Calculated properties

formula; theory; Y-F bond length to the leaving ligand in the reactant [Å]; total Mayer-Wiberg bond order to the leaving ligand; relaxed bond force constant k_relaxed for the bond that dissociates [N/m]; Bader charge of the leaving ligand in the reactant [e]; vertical bond dissociation energy, electronic energy only [kJ/mol]
gas-phase reaction YF → Y + F; PBE0-D3(BJ); 1.920; 0.95; 369; -0.77; 658